Calculated properties

crystal & space group & case & theory & result \\
\hline
MgCuAs & P3m1 & (11-20) surface, 6.2 Å film & HSE12s & computed lowest direct band-gap energy E$_{dir}$ 0.812 eV \\
trigonal Hf$_3$Zr$_2$WSi$_6$C$_{12}$ & #157 & - & DFT-PBEsol & reflectance R at λ = 589 nm 34.71 %; index of refraction at 589 nm 3.420; imaginary part of the refractive index at 589 nm 1.190; index of refraction at 193 nm 2.356; imaginary part of the refractive index at 193 nm 2.401 \\
BaSr3Au4Sn2 & C2 & - & DFT-PBEsol & density of states N(E) averaged over approximately E$_F$ ± 0.4 eV 0.377 states/eV per atom; mixing enthalpy with respect to Immm Ba$_2$Au$_2$Sn and Immm Sr$_2$Au$_2$Sn 5.816 meV per atom \\
trigonal In$_5$GaP$_4$As$_2$ & #156 & - & hybrid DFT (HSE06) & computed largest eigenvalue gap in the neighborhood of the Fermi level 0.963 eV; computed HOMO-LUMO energy gap ΔE$_{HL}$ 0.963 eV \\